{"compound": "amorphous InGaZnO4 quenched at 3 K/ps", "system": "In atom (neighbours O at 2.10, 2.15, 2.23, 2.32 and 2.50 Å; H at 1.77 Å; nearest metal Zn at 2.78 Å; 1.77 Å from the defect) at an O vacancy holding one H (charge -1; as H on metal; the missing O was bonded to 2 In and 1 Ga; nearest metals Ga at 1.7 Å, In at 1.8 Å, In at 2.2 Å, Ga at 3.3 Å and Zn at 3.5 Å)", "method": "DFT-r2SCAN", "remark": "such values missed their lab check, which had only other elements; a learned potential made the glass; it may ionize in a larger cell; metals trap two of the electrons, and in HSE06 such forms are almost never as stable as charge +1", "¹¹⁵In nuclear quadrupole coupling constant (C_Q) [MHz]": 285, "asymmetry ηQ of the quadrupole coupling tensor": 0.59}